Calculated properties

Crystal & Case & Method & Remark & Result \\
\hline
interstitial Cl near the interface of amorphous HfO2 on amorphous InGaZn4O7 & 3.2 Å into the amorphous InGaZn4O7 from interface 2, bonded to 3 Hf + 1 In + 1 Zn at charge +3, bonded to 2 Zn at charge -1 & HISS & one site in one model; includes a wider rearrangement of the stack; involves a charge at which the stack's own anions bond to each other; not converged with the cell's size; its depth differs with its charge; the same calculation in HSE06 missed its lab check & effective correlation energy U (charge +2) 0.38 eV; effective correlation energy U (charge +1) 0.72 eV \\
S substituting for O near the interface of amorphous HfO2 on single-layer MoS2 & at a depth of 1.2 Å in amorphous HfO2 from interface 1, 3-fold coordinated by Hf & HSE06+D3(BJ) & one site in one model; includes a wider rearrangement of the stack; not converged with the cell's size; this method missed its lab check & effective correlation energy U (charge +5) 0.16 eV; effective correlation energy U (charge +4) 1.64 eV; effective correlation energy U (charge +3) -1.54 eV; effective correlation energy U (charge +2) 1.13 eV \\
interstitial oxygen near the interface between amorphous HfO2 and the underlying amorphous In2O3 & 1.4 Å from interface 1 in a-In2O3, coordinated by 2 In and 1 O in the +2 charge state and by 4 In in the -2 charge state & HISS & one site in one model; includes a wider rearrangement of the stack; the defect moves or rebonds away from this site; not converged with the cell's size; its depth differs with its charge; the same calculation in HSE06 missed its lab check & effective correlation energy U (charge +1) -1.06 eV \\
interstitial hydrogen near the interface between amorphous La2O3 and the underlying amorphous SiO2 & 1.6 Å from interface 2 in a-La2O3, coordinated by 1 La and 1 O in the +1 charge state and by 4 La in the -1 charge state & HSE06 & one site in one model; includes a wider rearrangement of the stack; the H stays a proton, with its electrons on the stack's own atoms; not converged with the cell's size; its depth differs with its charge; this method missed its lab check & effective correlation energy U (charge 0) -1.94 eV \\
interstitial O near the interface of SiO2 on the polar faces of Al0.25Ga0.75N & 5.1 Å into the Al0.25Ga0.75N from interface 2, the N face, (000-1), of Al0.25Ga0.75N against SiO2, bonded to 2 Al + 2 Ga at charge +2, bonded to 3 Al at charge -2 & r2SCAN & one site in one model; not converged with the cell's size; the same calculation in HSE06 missed its lab check & effective correlation energy U (charge -1) -0.82 eV \\
N on O's site near the interface of Al2O3 on GaN(0001) & 1.8 Å into the amorphous Al2O3 from interface 2, the N face, (000-1), of GaN against Al2O3, at a site bonded to 3 Al & TASK & one site in one model; the defect moves or rebonds away from this site; the same calculation in HSE06 missed its lab check & effective correlation energy U (charge 0) 0.71 eV \\
interface-adjacent H interstitial at the coherent Al0.5Ga0.5N/GaN(0001) heterointerface & 2.4 Å into the Al0.5Ga0.5N from interface 1, the Ga face, (0001), of GaN against Al0.5Ga0.5N, bonded to 1 N at charge +1, bonded to 1 Al + 2 Ga at charge -1 & r2SCAN & one site in one model; the same calculation in HSE06 missed its lab check & effective correlation energy U (charge 0) -1.50 eV \\
C interstitial near the nitrided SiO2/4H-SiC interface on the polar (0001) and (000-1) faces & 1.2 Å into the amorphous SiO2 from interface 1, the Si face, (0001), of 4H-SiC against nitrided SiO2, bonded to 1 C + 1 H at charge +2, bonded to 1 C + 1 H + 2 Si at charge -2 & HISS & one site in one model; the defect moves or rebonds away from this site; the same calculation in HSE06 missed its lab check & effective correlation energy U (charge 0) 2.17 eV; effective correlation energy U (charge -1) 0.04 eV \\
O interstitial in amorphous In-Zn-O (In:Zn = 1:5) & site stable as a peroxide at charge 0, O coordinated by In (2.16 Å) and In (2.21 Å), its partner O by Zn (1.97 Å) and Zn (2.00 Å) & HISS & a learned potential made the glass; not checked against measurements, and a related check on crystals missed; a single hole may be bound too weakly; one site in one model; includes a lasting rearrangement of the glass; a lower form of another sort isn't counted & effective correlation energy U -0.46 eV \\
a Si vacancy near the interface of SiO2 on Si0.75Ge0.25(001) strained to Si & 7.8 Å into the Si0.75Ge0.25 from interface 1, at a site bonded to 1 Ge + 3 Si & TASK & one site in one model; the same calculation in HSE06 missed its lab check & effective correlation energy U (charge +1) 0.28 eV; effective correlation energy U (charge 0) 0.55 eV; effective correlation energy U (charge -1) 0.31 eV \\
interstitial oxygen near the interface between amorphous SiO2 and the underlying amorphous InGaZnO4 & 1.2 Å into the amorphous InGaZnO4 from interface 1, bonded to 1 In + 1 O at charge +2, bonded to 2 Ga + 1 In at charge -2 & HSE06 & one site in one model; includes a wider rearrangement of the stack; the defect moves or rebonds away from this site; not converged with the cell's size; this method missed its lab check & effective correlation energy U (charge +1) 0.15 eV \\
V_O near an interface of Al2O3/SiO2/Si(001) & lower Si(001)/a-SiO2 interface (interface 4), 0.9 Å into the a-SiO2, site bonded to 2 Si & HISS & one site in one model; includes a wider rearrangement of the stack; not converged with the cell's size; the same calculation in HSE06 missed its lab check & effective correlation energy U (charge +1) -1.95 eV \\
Zn_Hf near the a-HfO2/a-InGa3Zn2O8 interface & at a depth of 1.7 Å in amorphous HfO2 from interface 1, 6-fold coordinated by O & HISS & one site in one model; involves a charge at which the stack's own anions bond to each other; not converged with the cell's size; the same calculation in HSE06 missed its lab check & effective correlation energy U (charge -1) -0.99 eV \\
Ga vacancy near the Al2O3/Ga-terminated GaAs(001) interface & 9.0 Å into the GaAs from interface 2, the lower cation-terminated (001) face of GaAs against Al2O3, at a site bonded to 4 As & HISS & one site in one model; the same calculation in HSE06 missed its lab check & effective correlation energy U (charge -2) 0.31 eV \\
interstitial O near the interface of amorphous HfO2 on amorphous InGaZnO4 & 0.0 Å into the amorphous HfO2 from interface 1, bonded to 2 O at charge +2, bonded to 1 Ga + 1 Hf + 1 Zn at charge -2 & TASK & one site in one model; includes a wider rearrangement of the stack; the defect moves or rebonds away from this site; not converged with the cell's size; its depth differs with its charge; the same calculation in HSE06 missed its lab check & effective correlation energy U (charge -1) -1.99 eV \\
V_Ge center in the near-interface region of SiO2-on-Si0.5Ge0.5(001) with Si0.5Ge0.5 strained in plane to Si & in the Si0.5Ge0.5, 6.2 Å away from interface 2, site bonded to 2 germanium and 2 silicon atoms & TASK & one site in one model; a nearby site is lower; a lower state of another sort isn't counted; not converged with the cell's size; the same calculation in HSE06 missed its lab check & effective correlation energy U (charge -2) 0.99 eV \\